Simulation summary

We ran DFT (r2SCAN) on ordered FeGa0.25Al0.75 (space group Pmmm) and found that its average volume per atom is 13 Å3/atom.